Compound; System; Method; Remark; Mean abs(C_Q) for ²H over 31 sites [MHz]; Magnitude of the ²H NQCC C_Q, lowest of 31 sites [MHz]; Largest absolute ²H quadrupole coupling constant C_Q among 31 sites [MHz]; Standard deviation (1σ) of the magnitude of the ²H quadrupolar coupling constant C_Q over 31 sites [MHz]; Size of the quadrupole coupling C_Q of ²H (mean over the 3 sites where it's bonded to 1 Ga) [MHz]; Size of the quadrupole coupling C_Q of ²H (mean over the 3 sites where it's bonded to 1 Ga and 1 Zn) [MHz]
a-InGaZnO4 at a low density of 5.53 g/cm³; H on metal at interstitial H (charge -1); LAK on r²SCAN geometries; "such values missed their lab check, which had only other elements; a learned potential made the glass; some sites include a lasting rearrangement of the glass; most sites probably have a lower form"; 0.059; 0.030; 0.090; 0.017; 0.085; 0.071